Calculated properties

According to PET-MAD, on structures that it relaxed and DFT didn't, the (101) face of YNiGa (space group No. 62) (remark: on (101), with the saddle 1.04 eV below the gas) has an energy barrier for dissociating gaseous CO on the surface from a machine learning force field (MLFF), with structures optimised by the same model of 0.00 eV.